First-principles data

rhombohedral ordered Bi2Te2.5Se0.5 [No. 166], carriers: holes, per-atom: 0.05
functional: r2SCAN meta-GGA
r2SCAN superconducting transition temperature at a doping of 0.05 holes per atom: 0.0 K
anisotropic Tc at a doping of 0.05 holes per atom (r2SCAN): 0.0 K
λ (r2SCAN, 0.05 holes/atom): 0.262
Allen–Dynes log-average phonon frequency (0.05 holes/atom, r2SCAN): 6.7 meV

rhombohedral GaS [No. 160], carriers: holes, per-atom: 0.05
functional: r2SCAN meta-GGA
r2SCAN superconducting transition temperature at a doping of 0.05 holes per atom: 0.2 K
anisotropic Tc at a doping of 0.05 holes per atom (r2SCAN): 0.2 K
λ (r2SCAN, 0.05 holes/atom): 0.348
Allen–Dynes log-average phonon frequency (0.05 holes/atom, r2SCAN): 12.5 meV

tetragonal Cd2SeTe2Zn [No. 119], carriers: holes, per-atom: 0.05
functional: r2SCAN meta-GGA
r2SCAN superconducting transition temperature at a doping of 0.05 holes per atom: 0.0 K
anisotropic Tc at a doping of 0.05 holes per atom (r2SCAN): 0.0 K
λ (r2SCAN, 0.05 holes/atom): 0.195
Allen–Dynes log-average phonon frequency (0.05 holes/atom, r2SCAN): 7.0 meV

orthorhombic CdPb3Se4 [No. 65], carriers: holes, per-atom: 0.05
functional: r2SCAN meta-GGA
r2SCAN superconducting transition temperature at a doping of 0.05 holes per atom: 2.5 K
anisotropic Tc at a doping of 0.05 holes per atom (r2SCAN): 3.0 K
λ (r2SCAN, 0.05 holes/atom): 0.659
Allen–Dynes log-average phonon frequency (0.05 holes/atom, r2SCAN): 7.9 meV